According to r²SCAN, the monoclinic Rh-Au-Sn compound Rh2AuSn4 (510) surface [C2/m, No. 12] has a work function of 4.5 eV.
At the r²SCAN level, the rhombohedral Fe-Al compound Fe8Al (11-26) surface [R-3, No. 148] shows a work function of 4.1 eV.
According to r²SCAN, the hexagonal Tb-Cd compound TbCd3 (0001) surface [P6_3/mmc, No. 194] has a work function of 3.8 eV.
At the r²SCAN level, the (210) surface of Ta3B2 [P4/mbm] shows a work function of 4.5 eV.
At the r²SCAN level, the (0001) surface of MnRh4Ge2 [R-3m] shows a work function of 4.2 eV.
At the r²SCAN level, the orthorhombic Sc-Co-Al compound ScCoAl (010) surface [Cmcm, No. 63] shows a work function of 3.6 eV.
According to r²SCAN, the B2 MgAu (221) surface has a work function of 3.9 eV.
At the r²SCAN level, the (301) surface plane of tetragonal praseodymium mercury silicide (Pr2HgSi2) [P4/mbm, No. 127] shows a work function of 3.3 eV.